Calculated properties

HSE run on BaAlUO5 (space group C2/c) finished: computed bandgap = 4.0 eV